crystal; symmetry; case; experiment; functional; remark; result
trigonal CaPb2I6; P3m1; (0001) in-plane biaxial strain of -0.75%; -; PET-OMat-S+D3(BJ) (machine-learned potential); -; "strain energy 0.400 meV/atom; average in-plane stress (tensile positive) -0.214 GPa"
ReSTe; -; free-standing 2D crystal, lattice fixed to that of NbSTe; -; PBE; doubtful; vacuum work function 3.47 eV
cubic Li3Ge; Fm-3m; -; -; MACE-MPA-0 (machine-learned potential); -; lowest ω_opt(Γ) (< 0 if imaginary) 221.8 1/cm
monoclinic Ni3Pt5Ge2Si6; Pm; -; -; PBEsol; -; computed band gap 0.00 eV
rhombohedral SnCdO3; R32; -; -; PBEsol; -; effective mass of electrons 0.15 m0
scheelite-type MoCaO4; -; (001) in-plane biaxial strain of -1%; -; r2SCAN; -; out-of-plane strain ε⊥ for the (001) orientation 0.784 %
Fe7Pd; Cmmm; +2% uniaxial strain along [100]; -; PBEsol; -; net spin moment 2.20 μB/atom
ScAlO3; R3c; -; -; HSE03; -; computed band gap 6.37 eV
rhombohedral MoTa2HfC4; R3m; -; -; PBEsol; -; atomic volume 11.0 Å^3/atom
orthorhombic SiGe; Pmna; -; -; TASK; -; computed minimum direct band gap 1.124 eV
half-Heusler SnNiZr; -; -; shear modulus 75.1 GPa (half-Heusler, isotropic polycrystal, printed as c44, RUS), Young's modulus 214 GPa (half-Heusler, polycrystal, RUS), Poisson's ratio 0.262 (half-Heusler, polycrystal, PECS sintered); MACE-MPA-0+D3(BJ) (machine-learned potential); -; "VRH shear modulus G 70.99 GPa; Young's modulus (Voigt–Reuss–Hill average) 184.1 GPa; elastic tensor component C11 243.9 GPa; elastic tensor component C12 104.4 GPa; elastic tensor component C44 71.81 GPa; Poisson's ratio (Hill) 0.297"
tetragonal Sn5PbBa4O15; P4/mmm; -; -; MACE-MPA-0 (machine-learned potential); -; lowest ω_opt(Γ) (< 0 if imaginary) -94.38 1/cm